First-principles data

[r2SCAN+rVV10] mixed H/F-terminated Si(100)-(2×1), made from the one-H-per-dimer-atom surface by replacing 5.1 H per nm² with F, surface unit cell of 1.18 nm² (remark: from a provisional projection): ICOHP_avg,before of retained Si–Si back bonds for surface Si that ends up bonded to 1 added F = -5.35 eV, average back-bond ICOHP to Si after surface modification (unbroken bonds, surface Si with 1 added F) = -5.49 eV